Calculated properties

formula  space group  system  functional  remark  sum of Ga atomic spin populations [electrons]  sum of K atomic spin populations [electrons]  sum of O atomic spin populations [electrons]
beta-Ga2O3  C2/m  K on Ga's site, charge -1, spin 1/2, on the Ga site with 6 O at a mean 2.00 Å, about C1 symmetry  r2SCAN on HSE06 geometries  this charge is never the stable one  -0.02  0.03  0.99